Computed values

HSE06 run on C in Fd-3m, Ce on C's site finished: closest cerium–carbon distance, charge state +2 = 1.84 Å, Δr(Ce) from the lattice site, q = +2 = 0.34 Å, closest cerium–carbon distance, charge state +1 = 1.89 Å, Δr(Ce) from the lattice site, q = +1 = 0.24 Å, closest cerium–carbon distance, charge state 0 = 1.97 Å, Δr(Ce) from the lattice site, q = 0 = 0.05 Å